DFT results

With r2SCAN, we obtain for Co2CuAl4 (space group C2/m) a near-Fermi-level density of states (DOS, window half-width ≈ 0.2 eV) of 0.495 states/eV per atom, a spin polarization near the Fermi level of -46.41 % and a largest atomic spin magnetic moment of 1.250 Bohr magnetons.
Calculations on NiCo6Ge2Si2 (space group P3m1) with SCAN (remark: doubtful: it includes the strain energy of another functional's geometry) yield an E_form of -0.25 eV/atom.
Calculations on Ru2BaSiP (space group I4mm) with LDA yield a volume of 18.9 Å3/atom.
With r2SCAN, we obtain for Be2CdS2Se (space group R3m) a calculated smallest direct gap of 1.546 eV.
With HSE06, we obtain for BiInS2 (space group R-3m) (+0.8% isotropic strain within the (0001) plane) a calculated band gap E_g of 0.00 eV.
With BEEF-vdW, we obtain for HgRuBa2N (space group P4/mmm) a near-Fermi-level density of states (DOS, window half-width ≈ 0.2 eV) of 0.561 states/eV per atom.
Calculations on KH2OCl (space group Pmma) with r2SCAN yield a bulk modulus K of 18 GPa.
Calculations on NiCo3Fe4 (space group I4/mmm) with r2SCAN yield a magnetization M of 2.28 μB/atom.
Calculations on Sn3In3Au4Sb2 (space group R3m) (+0.5% isotropic strain within the (0001) plane) with PET-OMAD-S (machine-learned potential) yield an elastic strain energy of 0.082 meV per atom and an average of the two in-plane principal stresses (tension taken as positive) of 0.098 GPa.
With HSE06, we obtain for HfSc2SrO6 (space group P4/mmm) an E_form of -2.96 eV/atom.
With HSE06, we obtain for TlNaO (space group Pmmn) (remark: doubtful: it relaxed to a cell whose proportions differ from the given one's by over 8%) a calculated band gap E_g of 1.78 eV.
Calculations on SnScN2 (space group P4/mmm) with PET-OMAD-S (machine-learned potential) yield a lowest optical phonon frequency at Γ (imaginary shown as negative) of 153.2 1/cm.
With HSE06, we obtain for LiBrF6 (space group R-3m) an E_form of -1.30 eV/atom.
Calculations on Mg4ScSe5 (space group I4/mmm) with PBEsol yield an E_form of -1.32 eV/atom.
With rMS-RPBEl, we obtain for Mg4STe3 (space group R3m) a calculated smallest direct gap of 2.368 eV.
With HSE06, we obtain for AuAs3O6 (space group P2/m) a calculated band gap E_g of 1.42 eV.
Calculations on Al4GaSbAs4 (space group Imm2) with PET-OMAD-S (machine-learned potential) yield a G_H of 34.70 GPa, an aggregate Young's modulus Y (VRH) of 87.87 GPa, a Poisson's ratio (Voigt–Reuss–Hill average) of 0.266, a Vickers hardness H_V from an empirical formula of 5.240 GPa, an isotropic aggregate V_P of 5.120 km/s and a v_t (polycrystal) of 2.890 km/s.
With LDA, we obtain for Ni2AgS4 (space group P2/m) (at 9 GPa) a near-Fermi-level density of states (DOS, window half-width ≈ 0.4 eV) of 0.441 states/eV per atom.
Calculations on MnFe7 (space group I4/mmm) with PET-OMat-S (machine-learned potential) yield an E_form of 0.03 eV/atom.
With HSE06, we obtain for BiAgSrBa (space group F-43m) a median energy of optical excitations of 0.938 eV.
With HSE06, we obtain for Mg4Sn3 (space group Immm) (+3.6% shear strain between [100] and [010]) a calculated band gap E_g of 0.00 eV.
Calculations on FeKO3 (space group R-3) with LAK yield an effective mass of electrons of 3.40 m₀.
With HSEsol, we obtain for Rb2Ag2ZrSe4 (space group C222) a strong-absorption onset (α = 10 μm⁻¹) of 3.392 eV, a reflectance at 589 nm of 17.15 %, a refractive index n (λ = 589 nm) of 2.414, an Im(ñ) at 589 nm of 0.000, a refractive index n (λ = 193 nm) of 1.840 and an Im(ñ) at 193 nm of 1.165.
In the lab, RbCN (cubic, Fm-3m) shows a density of 2.32 g/cm³. Calculations on RbCN (space group R3m) with HSE06 yield a mass per unit volume of 2.732 g/cm³, a mean distance to the closest neighbouring atom of 1.792 Å, an a of 5.617 Å, a c-axis lattice parameter of 7.442 Å and a mean distance d_avg of the 8 nearest atoms from the Rb site of 3.266 Å.
Calculations on CoIr3 (space group I4/mmm) (+1% axial strain in the [001] direction) with OFR2 yield a calculated band gap E_g of 0.00 eV.
Calculations on PbLa (space group Pm-3m) with WC yield a near-Fermi-level density of states (DOS, window half-width ≈ 0.2 eV) of 1.421 states/eV per atom and a mean carrier speed at the Fermi energy of 3.860 10⁵ m/s.
In the lab, SeS (phase not stated) at ambient pressure shows a density of 3.29 g/cm³. With HSE06+D3, we obtain for SeS (selenium monosulfide) (space group P1) (at a pressure of 3 GPa) an a of 4.082 Å, a b lattice parameter of 4.148 Å, a c-axis lattice parameter of 9.280 Å, a mass per unit volume of 3.991 g/cm³, a mean distance to the closest neighbouring atom of 2.152 Å and a shortest bond length from Se to its first coordination sphere of 2.208 Å.
Calculations on PbH3BrClF (space group Pnma) (using the SnH3BrClF cell parameters) with r²SCAN+D3(BJ) yield a hole effective mass (harmonic mean over directions) of 2.756 m₀.
Calculations on Cr4Ta3 (space group I4/mmm) (using the Ta3Nb4 cell parameters) with r2SCAN (remark: doubtful) yield a G_H of 30.06 GPa, an aggregate Young's modulus Y (VRH) of 55.09 GPa, a second-order elastic constant C11 of 104.7 GPa, a second-order elastic constant C12 of 8.49 GPa, a second-order elastic constant C13 of -7.83 GPa and a second-order elastic constant C33 of 13.61 GPa.
Calculations on Pd7Cd (space group Fm-3m) with OFR2 yield a volume of 15.1 Å3/atom.
Calculations on ZrHfAsP (space group P-6m2) with PET-MAD-S 1.6 (machine-learned potential) yield an E_form of -1.43 eV/atom.
Calculations on B20 CrGe (space group P213) (at 3 GPa) with r2SCAN yield a calculated band gap E_g of 0.00 eV.